First-principles data

- amorphous mixed oxide of indium, gallium and zinc in the atomic proportions 3:2:1, O atom (bonded to 3 In at 2.01 to 2.16 Å), defect-free, quenched sample 8: LAK on r2SCAN geometries (remark: such values missed their lab check; a learned potential made the glass) ¹⁷O quadrupole coupling constant (C_Q) 4.01 MHz
- amorphous mixed oxide of indium, gallium and zinc in the atomic proportions 1:2:1, O atom (bonded to 1 In and 2 Ga; 2.70 Å from the defect) at an O vacancy holding two H (charge 0; as two H on metals; the missing O was bonded to 2 Ga and 1 Zn; nearest metals Zn at 1.7 Å, Ga at 1.9 Å, Ga at 2.1 Å, Ga at 3.1 Å and Zn at 3.3 Å): LAK on r2SCAN geometries (remark: such values missed their lab check; a learned potential made the glass) ¹⁷O quadrupole coupling constant (C_Q) 5.31 MHz
- In-Zn-O in the amorphous phase (In:Zn at. ratio 1:2), O atom (bonded to 2 In and 2 Zn at 2.01 to 2.17 Å), defect-free, quenched sample 6: r2SCAN with semicore states (remark: such values missed their lab check; a learned potential made the glass) ¹⁷O quadrupole coupling constant (C_Q) -1.20 MHz
- In-Ga-O in the amorphous phase (In:Ga at. ratio 3:1), O atom (bonded to 4 In; 3.60 Å from the defect) at an O vacancy holding one H (charge -1; as H on metal; the missing O was bonded to 3 In and 1 Ga; nearest metals Ga at 1.7 Å, In at 1.9 Å, In at 2.4 Å, In at 2.5 Å and In at 3.6 Å): HSE06 on r2SCAN geometries (remark: such values missed their lab check; a learned potential made the glass; it may ionize in a larger cell; metals trap two of the electrons, and in HSE06 such forms are almost never as stable as charge +1) ¹⁷O quadrupole coupling constant (C_Q) 1.71 MHz